Computed values

| crystal | space group | case | functional | remark | result |
|---|---|---|---|---|---|
| C$_{10}$H$_{4}$I$_{2}$O$_{3}$ | P-1 | - | r2SCAN+rVV10 | - | elastic constant (C24) -2.9 GPa; elastic constant (C25) -2.7 GPa; elastic constant (C26) -5.5 GPa; elastic constant (C34) -0.2 GPa; elastic constant (C35) -10.8 GPa; elastic constant (C36) 0.8 GPa |
| IrRhLa$_{2}$ | Amm2 | - | r²SCAN | metallic, and in good metals electrons carry most of the heat | bulk over shear modulus 4.13; longitudinal sound speed 3.39 km/s; transverse sound speed 1.45 km/s; mean sound speed 1.64 km/s; Debye temperature 170 K; minimum lattice thermal conductivity 0.42 W/(m K) |
| Zn$_{3}$AgIr$_{2}$ | Cmmm | Ir-193 Moessbauer spectrometry | r²SCAN | - | isomer shift against Ir metal (Ir) -1.35 mm/s |
| WNb$_{6}$Ta$_{3}$ | P2$_{1}$/m | - | r²SCAN | - | mean Bader charge (Ta) -0.10 e; mean Bader charge (Nb) 0.20 e; mean Bader charge (W) -0.89 e |
| Zn$_{3}$Co$_{4}$ | I4/mmm | - | r2SCAN + SOC | - | spin magnetisation 0.93 T |
| La2Au4Ga3Sb | P-4m2 | - | r²SCAN | - | unscreened plasma energy of free electrons 4.34 eV; least unscreened plasma energy over polarisations 3.24 eV; lowest plasmon 12.56 eV; plasmonic quality −ε1/ε2 at 633 nm 0.15; sunlight absorbed by an opaque piece 40 %; daylight through a 10 nm film 25 % |
| MoTi$_{5}$ | P-1 | - | r²SCAN | - | interband ε2 (3 eV) 20; interband ε2 (5 eV) 8.0 |
| NpMgPbO$_{6}$ | P-31c | - | r²SCAN | - | energy of formation -2.28 eV/atom |
| MoTaRa$_{2}$O$_{6}$ | Fm-3m | - | r2SCAN+U | - | electrons per atom (filled shells, Ta 5d) 2.5; band centre from the valence band top (filled shells, Ta 5d) -4.79 eV; electrons per atom (filled shells, Mo 4d) 4.1; band centre from the valence band top (filled shells, Mo 4d) -3.09 eV; electrons per atom (filled shells, O 2p) 5.1; band centre from the valence band top (filled shells, O 2p) -3.49 eV |
| La$_{8}$O$_{5}$N$_{3}$ | R-3m | - | r²SCAN | metallic, and in good metals electrons carry most of the heat | bulk over shear modulus 1.93; longitudinal sound speed 5.54 km/s; transverse sound speed 3.07 km/s; mean sound speed 3.42 km/s; Debye temperature 391 K; minimum lattice thermal conductivity 0.96 W/(m K) |
| Tl$_{5}$Pr$_{3}$ | Cmcm | - | r²SCAN | - | mean Bader charge (Pr) 1.38 e; mean Bader charge (Tl) -0.83 e |
| RhPCl$_{2}$ | P3m1 | - | r2SCAN+rVV10 | - | electron mass (in the ab plane) 0.61 m_e; electron mass (along c) 0.97 m_e |
| CuNb$_{2}$O$_{6}$ (copper(II) niobate) | P-1 | - | r2SCAN+U | - | largest spin moment within a sphere 0.72 μB |
| Fe$_{4}$ZrSi$_{2}$ | Pnnm | - | r²SCAN | - | bulk modulus 149 GPa |
| CrMoY$_{2}$C$_{3}$ | Cm | - | r²SCAN | - | magnetisation 0.11 T; spin polarisation at Fermi level 21 % |
| GaNi$_{5}$Mg$_{2}$B$_{2}$ | P4/mbm | - | r²SCAN | - | field gradient Vzz (Mg) 0.60 ×10²¹ V/m²; field gradient's asymmetry (Mg) 0.34; quadrupole coupling size (Mg) 2.90 MHz; highest NQR line (Mg) 0.850 MHz; field gradient Vzz (Ga) 2.97 ×10²¹ V/m²; field gradient's asymmetry (Ga) 0.00 |
| Sr2Pt3Si | Pmm2 | - | r²SCAN | - | volume 23.4 Å³/atom |
| Lu (lutecium) | R-3m | - | r²SCAN | - | colour CIELAB (L*) 77; colour CIELAB (a*) 1; colour CIELAB (b*) 1; colour CIELAB (C*) 2 |
| Al$_{5}$Au$_{5}$La$_{2}$ | Pmmm | - | r²SCAN | - | mean Bader basin volume (La) 22.0 Å³; mean Bader basin volume (Au) 26.1 Å³; mean Bader basin volume (Al) 12.6 Å³ |
| Pt$_{3}$IrLa$_{6}$ | P2$_{1}$/c | - | r²SCAN | - | resistivity times mean free path along worst axis 39.2 ×10⁻¹⁶ Ω m² |
| C$_{12}$H$_{8}$Br$_{2}$N$_{4}$Ni | Fdd2 | - | r2SCAN+rVV10 shifted to the HSE06 gap | - | onset of direct absorption at 1 per μm 3.70 eV; theoretical onset above band gap 0.68 eV; onset of direct absorption at 10 per μm 4.19 eV; direct absorption at 589 nm 0.00 per μm; efficiency of an ideal solar cell 0.5 μm thick by direct absorption 0.6 % |
| W$_{3}$U$_{2}$Si$_{4}$ | P2$_{1}$/c | - | r²SCAN | - | mean Bader basin volume (U) 19.2 Å³; mean Bader basin volume (W) 16.9 Å³; mean Bader basin volume (Si) 15.5 Å³ |
| C$_{16}$H$_{18}$Br$_{2}$N$_{2}$NiO$_{2}$S$_{4}$ | P-1 | - | r2SCAN+rVV10 | - | electrons per atom (filled shells, N 2p) 3.1; band centre from the valence band top (filled shells, N 2p) -5.62 eV; electrons per atom (filled shells, H 1s) 0.6; band centre from the valence band top (filled shells, H 1s) -6.38 eV; electrons per atom (filled shells, Ni 3d) 8.4; band centre from the valence band top (filled shells, Ni 3d) -2.22 eV |
| ZrSr$_{2}$O$_{2}$S$_{2}$ | I4/mmm | - | r2SCAN + SOC | - | valence split off energy 0.10 eV; valence spin splitting 0.00 meV; valence spin splitting coefficient α 0.00 eV Å; conduction split off energy 0.073 eV; conduction spin splitting 0.00 meV |
| C$_{18}$H$_{17}$ClFNOS | P2$_{1}$ | - | r2SCAN+rVV10 | - | quadrupole coupling size (N) 4.92 MHz; highest NQR line (N) 3.94 MHz; field gradient Vzz (S) -26.4 ×10²¹ V/m²; field gradient's asymmetry (S) 0.59; quadrupole coupling size (S) 44.3 MHz; highest NQR line (S) 23.4 MHz |
| Pd$_{2}$RhRu | R3m | - | r²SCAN | - | bulk modulus 233 GPa |
| C$_{12}$H$_{18}$Cl$_{4}$N$_{2}$ | P-1 | - | r2SCAN+rVV10 | - | electrons per atom (filled shells, Cl 3p) 5.2; band centre from the valence band top (filled shells, Cl 3p) -2.85 eV |
| Pt$_{4}$La$_{2}$Ge$_{3}$P | P-4m2 | - | r²SCAN | - | plasma frequency 4.19 eV; rms Fermi velocity 4.73 ×10⁵ m/s; resistivity times mean free path 14.3 ×10⁻¹⁶ Ω m²; lowest plasma frequency 2.52 eV; highest plasma frequency 4.81 eV; resistivity times mean free path along best axis 11.4 ×10⁻¹⁶ Ω m² |
| Ba-Sr-Rh-In compound BaSr2RhIn | P4/mmm | - | r²SCAN | - | site moments (Ba) 0.16 μB; site moments (Rh) 0.08 μB |
| Co$_{2}$CaGeP | I4mm | - | r²SCAN | - | states at the Fermi level 0.45 per eV per atom |
| Pa$_{2}$BiTlO$_{8}$ | I-4 | - | r²SCAN | - | electrons per atom (filled shells, O 2p) 4.7; band centre from the valence band top (filled shells, O 2p) -2.81 eV |
| Ag$_{10}$YBa | Pmmm | - | r²SCAN | - | energy of formation -0.13 eV/atom |